We ran DFT-PBEsol on MnCoFe2 [P4/mmm] (-0.75% uniaxial strain along [001]) and found that its average DOS within approximately ±0.2 eV of the Fermi level is 1.142 states/eV per atom, its Fermi-surface average of v_F is 2.084 10⁵ m/s, its spin polarization P close to the Fermi level is 6.52 %, its highest spin magnetic moment among all atomic sites is 2.281 Bohr magnetons, its magnetocrystalline anisotropy energy (MAE, easy axis positive) is 0.001 meV atom⁻¹ and its MAE per unit volume (positive for easy-axis anisotropy) is 0.019 MJ/m³.

When AgInMgRu [P-42m] is calculated with MACE-MPA-0 (machine-learned potential), the K_0 is 102 GPa.

When Br6GaSc [Fm-3m] (lattice parameters set to YGaBr6 values) is calculated with DFT-PBEsol (remark: doubtful: the gap is so narrow that the bands may be inverted), the conduction-band effective mass is 0.18 m₀.

When bcc Ag (+1.2% uniaxial strain parallel to [001]) is calculated with DFT-PBEsol, the average DOS within approximately ±0.2 eV of the Fermi level is 0.278 states/eV per atom, the Fermi-surface average of v_F is 13.78 10⁵ m/s, the total energy per atom referenced to zero strain is -1.392 meV atom⁻¹ and the uniaxial tensile stress (negative in compression) is -1.397 GPa.

We ran DFT-r2SCAN on In2N7Sc5 [C2/m] (C2/m chemical order, 48% hetero-pairs) and found that its cell volume per atom is 11.8 Å^3/atom.

When NaPoRb [P4/nmm] is calculated with DFT-PBEsol, the conduction-band effective mass is 0.15 m₀.

We ran r2SCAN+D3(BJ) on δ-GaSe [P6_3mc] (-1.2% uniaxial strain parallel to [1-100]) and found that its total energy per atom referenced to zero strain is 1.146 meV atom⁻¹ and its uniaxial tensile stress (negative in compression) is -1.164 GPa.

When Ag3Au4 [Immm] is calculated with EAM (force field), the lowest q = 0 optical phonon frequency ν_opt (minus sign if imaginary) is 34.31 cm^-1.

We ran r2SCAN+D4+SOC on C14H9I [Pnma] (pressurized to 3 GPa) and found that its computed E_gap is 2.54 eV.

We ran DFT-PBEsol on Cd2SSnTe2 [P-3m1] and found that its computed E_gap is 0.00 eV.

When HfMnCoPt [Pmmm] is calculated with r2SCAN-L, the average DOS within approximately ±0.2 eV of the Fermi level is 0.477 states/eV per atom, the Fermi-surface average of v_F is 3.959 10⁵ m/s, the spin polarization P close to the Fermi level is -78.96 % and the highest spin magnetic moment among all atomic sites is 3.282 Bohr magnetons.

When HfPbS3 [R3c] ((0001) in-plane biaxial strain of -1.6%) is calculated with DFT (LDA), the conduction-band effective mass is 0.37 m₀.

We ran r2SCAN+D4 on Al2C6Cl10N2S4 [P-1] (+2% uniaxial strain parallel to [001]) (remark: doubtful) and found that its hole conductivity effective mass (directional harmonic mean) is 3.451 m₀.

We ran DFT (LDA) on TiMo2S8 [P-3m1] (at 3 GPa) and found that its computed E_gap is 0.00 eV.

We ran DFT-PBEsol on Ag7Cu [Fm-3m] ((100) in-plane biaxial strain of -1%) and found that its computed E_gap is 0.00 eV.

When Ag2Al6MoNi [Amm2] (pressurized to 3 GPa) is calculated with DFT-PBEsol, the cell volume per atom is 14.5 Å^3/atom.